Computed values

Compound	Symmetry	Functional	Result
Mg2Hg	I41/amd	DFT-r2SCAN	share of sunlight that a flat surface absorbs 16 %; plasmonic quality −ε1/ε2 at 300 nm 3.00; reflectance at 300 nm 81 %; transmittance of daylight through a film 10 nm thick 19 %
CaAg2Al3	P6/mmm	DFT-r2SCAN	share of sunlight that a flat surface absorbs 37 %; plasmonic quality −ε1/ε2 at 300 nm 0.79; reflectance at 300 nm 58 %; transmittance of daylight through a film 10 nm thick 24 %; contrast of the reflectance between polarisations at 300 nm 1 points; ratio of the second-greatest to the greatest of the three principal plasma energies 0.98